Computed values

* Ca$_{4}$Ir$_{8}$As$_{7}$ (space group P2$_{1}$/m): r2SCAN plasma energy ħω_p 2.11 eV, rms Fermi velocity ⟨v_F²⟩^(1/2) 2.66 ×10⁵ m/s, interconnect figure of merit ρλ 32.5 ×10⁻¹⁶ Ω m², minimum plasma frequency 1.24 eV, maximum plasma frequency 2.89 eV, ρ × λ (best axis) 19.2 ×10⁻¹⁶ Ω m²
* La$_{2}$CdGeO$_{6}$ (space group R$\bar{3}$): r²SCAN+SOC spin-orbit-induced spin splitting in the valence band 0.00 meV, valence-band spin-splitting coefficient α 0.00 eV Å, conduction-band spin splitting 0.00 meV, k-linear conduction-band spin-splitting coefficient 0.00 eV Å
* Ti$_{2}$Pt$_{2}$AlSb (space group I$\bar{4}$2d): r2SCAN heat of formation -1.00 eV per atom
* NiSbSe$_{4}$ (space group P2/m): r²SCAN+rVV10 DOS at the Fermi level (SOC included) 0.32 per eV per atom
* MgZr(PO$_{4}$)$_{2}$·4H$_{2}$O (space group P$\bar{1}$): HSE06 calculated band gap 6.34 eV
* Ba2ScPt4Ga3 (space group P-4m2): r2SCAN Im ε$_{inter}$ at ħω = 0.5 eV 82, Im ε$_{inter}$ at ħω = 0.75 eV 43, Im ε$_{inter}$ at ħω = 1 eV 26, Im ε$_{inter}$ at ħω = 1.25 eV 29, Im ε$_{inter}$ at ħω = 1.5 eV 23, Im ε$_{inter}$ at ħω = 2 eV 10
* NbRhAs2 (space group Pnma): r2SCAN plasma energy ħω_p 3.10 eV, rms Fermi velocity ⟨v_F²⟩^(1/2) 3.71 ×10⁵ m/s, interconnect figure of merit ρλ 21.2 ×10⁻¹⁶ Ω m², minimum plasma frequency 2.50 eV, maximum plasma frequency 3.38 eV, ρ × λ (best axis) 17.9 ×10⁻¹⁶ Ω m²
* CuPt-ordered InGaSb2 (space group R3m): r²SCAN+rVV10 bandgap calculated with spin–orbit coupling (SOC) 0.00 eV [experiment: Ga0.5In0.5Sb (alloy, F-43m): band gap = 0.43 eV]
* NaAuP$_{2}$ (space group C2/c): r2SCAN E(VB) − E(VB−1) 0.93 eV
* Ca$_{2}$CoGa$_{6}$ (space group P$\bar{3}$m1): r2SCAN V/N 18.2 Å3/atom
* PuMn$_{2}$Si$_{2}$ (space group I4/mmm): r2SCAN Im ε$_{inter}$ at ħω = 0.5 eV 46, Im ε$_{inter}$ at ħω = 0.75 eV 35, Im ε$_{inter}$ at ħω = 1 eV 26, Im ε$_{inter}$ at ħω = 1.25 eV 23, Im ε$_{inter}$ at ħω = 1.5 eV 23, Im ε$_{inter}$ at ħω = 2 eV 22
* Zr6AlTe2 (space group P-62m): r2SCAN average Zr Bader charge 0.83 e, average Al Bader charge -1.54 e, average Te Bader charge -1.72 e
* MoRh$_{5}$In$_{4}$ (space group P4/mmm): r2SCAN real part of the dielectric function at 633 nm -1.6, imaginary part of the relative permittivity at 633 nm 20
* LaAg$_{2}$Sn (space group P6$_{3}$/mmc): r2SCAN real part of the dielectric function at 633 nm 4.0, imaginary part of the relative permittivity at 633 nm 18
* Cu$_{2}$RuO$_{5}$ (space group P4mm): r²SCAN+rVV10 modulus of the ruthenium nuclear quadrupole coupling e²Qq/h 423 MHz, highest-frequency Ru NQR line 127 MHz
* InCr$_{4}$Se$_{8}$ (space group F$\bar{4}$3m): r2SCAN indium 5s occupation number per atom 1.0, barycentre of the filled part of the In 5s band referenced to the Fermi energy -6.62 eV, indium 5p occupation number per atom 1.5, chromium 3d occupation number per atom 4.7, barycentre of the filled part of the Cr 3d band referenced to the Fermi energy -2.03 eV, selenium 4p occupation number per atom 4.5